DFT results

A neutral Al monovacancy (site 1 of 3) in Al$_7$Te$_{10}$ (R32, no. 155) (34-atom cell) was studied in DFT (PBEsol), where its mean outward shift of the defect site's first shell of neighbours equals -0.181 Å and its largest shift of a host atom equals 1.343 Å.
A neutral Zn vacancy in Zn2HfO4 (Fd-3m) (28-atom cell) was studied in DFT (PBE), where its mean outward shift of the defect site's first shell of neighbours equals 0.201 Å and its largest shift of a host atom equals 0.295 Å.
A neutral Li vacancy in Li2BaTa2O7 (I4/mmm) (24-atom cell) was studied in DFT (PBEsol), where its mean outward shift of the defect site's first shell of neighbours equals 0.105 Å and its largest shift of a host atom equals 0.107 Å.
Within DFT (PBEsol), a neutral Bi vacancy in TlBiSeTe (R3m) (28-atom cell) is found to have a mean outward shift of the defect site's first shell of neighbours of 0.115 Å and a largest shift of a host atom of 0.216 Å.
Within rev-vdW-DF2, a neutral Se monovacancy (site 3 of 3) in W$_2$Se$_3$Te (P3m1, no. 156) (24-atom cell) is found to have a mean outward shift of the defect site's first shell of neighbours of -0.119 Å and a largest shift of a host atom of 0.147 Å.
Within DFT (PBEsol), a neutral Cd monovacancy (site 2 of 6) in Cd$_2$SSe (P3m1, no. 156) (36-atom cell) is found to have a mean outward shift of the defect site's first shell of neighbours of -0.101 Å and a largest shift of a host atom of 0.334 Å.
Within DFT (PBEsol), a neutral Ge antisite on the Zr site in TiZrGe$_2$ (Pmma, no. 51) (32-atom cell) is found to have a mean outward shift of the defect site's first shell of neighbours of -0.020 Å and a largest shift of a host atom of 0.309 Å.
A neutral N vacancy (next to 2 Mo and 4 Ti) in TiMoN2 (C2/m) (32-atom cell) was studied in DFT (PBEsol), where its mean outward shift of the defect site's first shell of neighbours equals 0.049 Å and its largest shift of a host atom equals 0.075 Å.
Within DFT (PBEsol), a neutral F monovacancy (site 3 of 3) in ZnMg$_3$F$_8$ (Cmmm, no. 65) (24-atom cell) is found to have a mean outward shift of the defect site's first shell of neighbours of 0.027 Å and a largest shift of a host atom of 0.035 Å.
Within PBE+D3(BJ), a neutral Ti monovacancy (site 2 of 2) in Ti$_2$N$_2$ClBr (R3m, no. 160) (24-atom cell) is found to have a mean outward shift of the defect site's first shell of neighbours of 0.152 Å and a largest shift of a host atom of 0.190 Å.
Within DFT (PBEsol), a neutral In monovacancy (site 1 of 6) in In$_6$PAs$_5$ (P3m1, no. 156) (36-atom cell) is found to have a mean outward shift of the defect site's first shell of neighbours of -0.231 Å and a largest shift of a host atom of 0.556 Å.
Within DFT (PBEsol), a neutral Li vacancy (next to 4 Al and 4 Li) in Li2PdAl (F-43m) (64-atom cell) is found to have a mean outward shift of the defect site's first shell of neighbours of -0.197 Å and a largest shift of a host atom of 0.417 Å.